DFT results

crystal & system & method & remark & number of the slab's bonds left broken (between the atoms that remain, after relaxing) & number of new bonds in the slab (between the atoms that remain, after relaxing) \\
\hline
Cl-terminated Si0.5Ge0.5(100)-(2×1) (one Cl per dimer atom) & one impact of a neutral 35 eV Ar atom, θ = 0°, impact point 0.1 Å from the uppermost Si atom, impact parameter 0.64 Å to an Cl at +1.9 Å and 0.10 Å to an Si at 0 Å relative to the top, Ts = 0 K & r²SCAN molecular dynamics & not checked against measurements; the slab is thin for this impact; one trajectory, not a mean & 2 & 3 \\